DFT results

When CoPd5 in P-6m2 is calculated with EAM (force field), the volume is 14.3 Å³/atom.
We ran r2SCAN meta-GGA on Co₄Ga₃Pb in P4/mmm, No. 123 (remark: doubtful) and found that its volume is 13.1 Å³/atom.
When ordered LiTaSe₀.₅Te₁.₅ in P3m1, No. 156 (at 1 gigapascals) is calculated with HSE06 hybrid DFT, the change in volume is -1.557 %.
We ran MACE-MPA-0 (machine-learned potential) on Hf4Ag3AuCu16 in P-43m (at 1.5 GPa) and found that its volume is 13.9 Å³/atom.
When Ga₅Bi₂AsSb₂ in I-4m2, No. 119 is calculated with revTPSS, the formation energy is -0.03 eV/atom.
When SrCd3Au4 in P3m1 is calculated with DFT-LDA (remark: doubtful: it includes the strain energy of another functional's geometry), the formation energy is -0.25 eV/atom.
We ran DFT-LDA on ordered In₄.₅Ga₀.₅Pb in P4/mmm, No. 123 (biaxially strained by +1.5% in the (010) plane) and found that its theoretical band gap is 0.00 eV.
When ordered Al₀.₈Ga₀.₂N in I-4, No. 82 is calculated with DD-r2SCANH, the theoretical smallest direct gap is 5.773 eV.
When ordered ScAuTe₁.₇₅Se₀.₂₅ in R3m, No. 160 is calculated with r2SCANh (remark: doubtful), the theoretical smallest direct gap is 0.864 eV.
When Ti₂Rh in I4/mmm, No. 139 (+3% uniaxial strain parallel to [001]) is calculated with r2SCAN meta-GGA, the density of states within about 0.2 eV of the Fermi level is 0.430 states/eV per atom, the mean Fermi velocity is 4.469 10⁵ m/s, the energy relative to the unstrained cell is 7.054 meV/atom and the uniaxial stress, positive in tension is 4.870 GPa.
When NbMo2CrN4 in P3m1 is calculated with r2SCAN meta-GGA, the volume is 9.8 Å³/atom.
When TiPt₅P in P4/mmm, No. 123 (biaxially strained by +1% in the (001) plane) is calculated with OFR2, the density of states within about 0.2 eV of the Fermi level is 0.623 states/eV per atom, the energy relative to the unstrained cell is 3.113 meV/atom and the mean in-plane stress, positive in tension is 3.063 GPa.
When Zr2Pt6B in Fm-3m is calculated with HSE06 hybrid DFT, the density of states within about 0.2 eV of the Fermi level is 0.901 states/eV per atom.
When ordered Zr₀.₅Ti₀.₅WC₂ in C2/m, No. 12 (biaxially strained by +2.4% in the (001) plane) is calculated with PET-OMAD-S (machine-learned potential), the volume is 11.0 Å³/atom.
When Fe₂IrRh₃Pt₃ in Cm, No. 8 (biaxially strained by +0.5% in the (010) plane) is calculated with PBEsol+DMFT (remark: not the ground state), the largest lasting moment of a d shell in the paramagnet is 2.510 μB and the largest instantaneous moment of a d shell is 2.783 μB.
When Mn₂Ge in P6₃/mmc, No. 194 (biaxially strained by +1.5% in the (0001) plane) is calculated with CHGNet 0.3.0 (machine-learned potential), the volume is 13.2 Å³/atom.
We ran MACE-MPA-0 (machine-learned potential) on Ti₂CoAl₃ in Cmmm, No. 65 and found that its lowest optical phonon at the zone centre (negative if imaginary) is 81.12 cm⁻¹.
When Rb₃CrTe₄ in I-43m, No. 217 (biaxially strained by -0.5% in the (001) plane) is calculated with GGA-PBEsol, the volume is 39.1 Å³/atom.
We ran Stillinger-Weber (force field) on ordered Cd₀.₂Zn₀.₈Se₀.₂Te₀.₈ in Imm2, No. 44 and found that its lowest optical phonon at the zone centre (negative if imaginary) is 49.32 cm⁻¹.
When FeCo₃ in Pmmn, No. 59 is calculated with PBEsol+DMFT, the largest lasting moment of a d shell in the paramagnet is 1.461 μB, the largest instantaneous moment of a d shell is 2.227 μB and the mass enhancement of the quasiparticles is 2.157.
When Ba₄YSbO₈ in Cmmm, No. 65 is calculated with PBE0, the theoretical smallest direct gap is 5.659 eV.
When 2H-cesium nickel fluoride (ferromagnetic (0001) planes stacked antiferromagnetically) is calculated with r2SCAN+rVV10, the theoretical smallest direct gap is 3.532 eV.
We ran PBEsol+DMFT on CoMnF₆ in R-3, No. 148 and found that its theoretical band gap is 3.17 eV.
When LaTaP2 in R-3m is calculated with PET-MAD-S 1.6 (machine-learned potential), the formation energy is -1.17 eV/atom.
We ran r2SCAN meta-GGA on Pt₃O₈ in R-3, No. 148 (biaxially strained by -1% in the (0001) plane) and found that its strain normal to the (0001) plane is 0.627 %.
We ran DFT-LDA on Li₂Ge₂Te₃ in C2/m, No. 12 and found that its median energy of the optical transitions is 1.973 eV.
We ran GGA-PBEsol on ordered Si₀.₅Sn₀.₅ in P3m1, No. 156 and found that its elastic constant C33 is 129.5 GPa, its elastic constant C44 is 31.48 GPa, its Poisson's ratio (Hill average) is 0.245, its Vickers hardness (empirical estimate) is 5.729 GPa, its longitudinal speed of sound in a polycrystal is 4.975 km/s and its transverse speed of sound in a polycrystal is 2.891 km/s.
We ran HISS on Y5NiSe4 in I4/m and found that its theoretical band gap is 0.00 eV.
When CeY₃Rh₄P₄ in C2, No. 5 (biaxially strained by +2% in the (001) plane) is calculated with GGA-PBEsol, the volume is 18.5 Å³/atom.
We ran DFT-LDA on MnGaAl₃ in Imma, No. 74 (non-spin-polarized) (remark: doubtful: it includes the strain energy of another functional's geometry) and found that its energy relative to the ferromagnetic start is -2.27 meV per Mn atom.
When lacunar spinel Ti₄GaS₈ is calculated with BLYP, the density of states within about 0.4 eV of the Fermi level is 0.770 states/eV per atom.
We ran HSE06 hybrid DFT on CeNiAl in P-62m, No. 189 and found that its volume is 18.0 Å³/atom.